Computed values

1. zinc-blende GeSi (F$\bar{4}$3m, #216), Mn$_{i}$: DD-RSH-CAM d$_{min}$(Mn–Si), q = +2 2.51 Å, d$_{min}$(Mn–Si), q = +1 2.46 Å, d$_{min}$(Mn–Si), q = 0 2.46 Å
2. 4H-SiC (P63mc), Mn on C's site, on the 2a site with 4 Si neighbours at a mean 1.89 Å: DFT (r2SCAN) d$_{min}$(Mn–Si), q = -1 2.04 Å, Δr(Mn) from the lattice site, q = -1 1.11 Å
3. GeSi3 (P-4m2), Mn on Si's site, an ordered alloy, on the 2g site with 2 Si + 2 Ge neighbours at a mean 2.38 Å: hybrid DFT (HSE06) d$_{min}$(Mn–Si), q = +1 2.50 Å, Δr(Mn) from the lattice site, q = +1 0.01 Å, d$_{min}$(Mn–Si), q = 0 2.43 Å, Δr(Mn) from the lattice site, q = 0 0.10 Å, d$_{min}$(Mn–Si), q = -1 2.43 Å, Δr(Mn) from the lattice site, q = -1 0.07 Å